DFT results

* SiC [#216], substitutional As on the Si site at the (111) intrinsic stacking fault, charge state +1, relative to its bulk site on the lower-energy side of the polar fault: r2SCAN (VASP) (remark: not checked against measurements; uncertain by about 0.01 eV from the potential step across the fault) site energy (0.3 Å from the fault's middle towards the cation face, in hexagonal stacking) 0.139 eV, site energy (2.2 Å from the fault's middle towards the anion face, in hexagonal stacking) 0.230 eV, site energy (2.8 Å from the fault's middle towards the cation face, in cubic stacking) 0.032 eV, site energy (4.7 Å from the fault's middle towards the anion face, in cubic stacking) 0.248 eV, site energy (12.3 Å from the fault's middle towards the anion face, in cubic stacking) 0.245 eV
* GaAs [#216], substitutional S on the As sublattice at an anti-phase boundary on (110), boundary with a lateral offset from the ideal structure, +1 charge state, energy at its bulk site set to zero: r2SCAN (VASP) (remark: not checked against measurements; the reference site may not be converged) site energy (1.1 Å from the fault's middle, beside 1 As and 3 Ga) 0.458 eV, site energy (3.0 Å from the fault's middle, beside 4 Ga) -0.076 eV, site energy (5.0 Å from the fault's middle, beside 4 Ga) 0.008 eV, site energy (7.0 Å from the fault's middle, beside 4 Ga) -0.029 eV
* Ge [#227], As_Ge at the (111) extrinsic stacking fault, charge state 0, carrier included as in heavily doped material, relative to the bulk site: HSE06 on r2SCAN geometries (VASP) (remark: not checked against measurements; the cell has little or no gap) site energy (1.2 Å from the fault's middle, in cubic stacking) -0.008 eV, site energy (2.0 Å from the fault's middle, in hexagonal stacking) -0.024 eV, site energy (4.5 Å from the fault's middle, in hexagonal stacking) -0.034 eV